Simulation summary

When the etch step (*O)3SiF + CH3F(g) → (*O)2SiF2 + *OCH3 (CH3F breaking the Si-O back bond) on OH-terminated amorphous SiO2 (4.1 OH nm⁻²) (cleavage of the 1.63 Å bond of the Si initially coordinated by F at 1.58 Å and O at 1.60, 1.61 and 1.63 Å, cell area 1.45 nm²) is calculated with r²SCAN+rVV10 (remark: one patch of a glass that a learned potential made; one site of one small amorphous model; the reference surface relaxed to a lower form; the surface is metastable, as it has a lower form; charges from the smooth valence density), the Bader charge of the reacting O atom at the transition state is -1.52 e, the Bader charge of the reacting Si atom at the transition state is 3.28 e, the Bader charge of the reacting C atom at the transition state is 0.16 e and the Bader charge of the reacting F atom at the transition state is -0.76 e.